First-principles data

Task: estimate the r2SCAN result for BaMn<sub>2</sub>O<sub>4</sub>(O<sub>2</sub>)<sub>2</sub> (Fddd, orthorhombic).
Answer: electron effective mass along the a axis 3.4 m0, electron effective mass along c 13 m0 and conduction-band effective mass along b 14 m0

Task: estimate the r²SCAN shifted to the HSE06 gap result for AgMg2WO6 (P21/c).
Answer: static index of refraction (electronic only) 2.57, optical permittivity ε<sub>opt</sub> 6.63, long-wavelength Δn 0.607, birefringence at 589 nm 1.585, direct-transition absorption onset at α = 1 × 10⁴ cm⁻¹ 1.87 eV and calculated offset of the absorption onset above the band gap 0.13 eV

Q: What does r²SCAN+rVV10 shifted to the HSE06 gap give for Rb<sub>3</sub>Er<sub>3</sub>PaS<sub>8</sub> (R-3m, rhombohedral) (remark: 4f levels left out)?
A: The calculated offset of the absorption onset above the band gap is 0.22 eV, the direct-transition absorption onset at α = 10 × 10⁴ cm⁻¹ is 4.67 eV, the direct contribution to the absorption coefficient at 589 nm is 1.2 per μm and the ideal solar cell efficiency for a 0.5 μm thick absorber with direct absorption only is 14.1 %.

Q: What does r2SCAN give for Cu<sub>3</sub>Hf<sub>3</sub>S<sub>8</sub> (R-3m, rhombohedral)?
A: The D(E<sub>F</sub>) with spin-orbit interaction is 0.26 per eV per atom and the atomisation energy per atom including spin-orbit effects is 5.03 eV/atom.

Task: estimate the r2SCAN result for ScHfZr<sub>2</sub> (R3m, rhombohedral).
Answer: electronic density of states at the Fermi level N(E<sub>F</sub>) 1.09 per eV per atom

Q: What does HSE06 give for MgNiRhO<sub>4</sub> (Imma, orthorhombic)?
A: The calculated min. direct gap is 0.09 eV.

Task: estimate the r2SCAN result for Ca<sub>2</sub>AuZn<sub>4</sub>Ga<sub>3</sub> (P-4m2, tetragonal).
Answer: D(E<sub>F</sub>) with spin-orbit interaction 0.39 per eV per atom

Q: What does r2SCAN give for Sc<sub>2</sub>Pt<sub>2</sub>Zn (P4/mbm, tetragonal)?
A: The mean Bader effective charge Q<sub>B</sub> of Sc is 1.67 e, the mean Bader effective charge Q<sub>B</sub> of Pt is -1.69 e and the mean Bader effective charge Q<sub>B</sub> of Zn is 0.04 e.